4H-silicon carbide, Cl-vacancy pair (Cl(C)–V(Si)), 4H polytype, charge 0, spin 1/2, on the hexagonal site of C and the quasi-cubic site of Si, about C1 symmetry, nucleus: Si with 4 C at 1.84 to 1.90 Å, 1.84 Å from the atom with the most spin, the higher in isotropic coupling's size of 2 such
functional: r2SCAN on HSE06 geometries
remark: the isotropic part lacks core polarization
Fermi-contact hyperfine coupling a for silicon-29: 27.7 MHz
anisotropic HF interaction constant b for ²⁹Si (defined by A∥ = a + 2b): 0.40 MHz

Si (silicon), interstitial Os atom (Os(i)), charge +1, spin 1/2, about D2d symmetry, nucleus: Si with 4 Si at 2.35 Å, 5.95 Å from the atom with the most spin, mean of 4 alike
functional: HSE06
remark: sensitive to the k-mesh; the isotropic part lacks core polarization
Fermi-contact hyperfine coupling a for silicon-29: -7.05 MHz
anisotropic HF interaction constant b for ²⁹Si (defined by A∥ = a + 2b): -0.83 MHz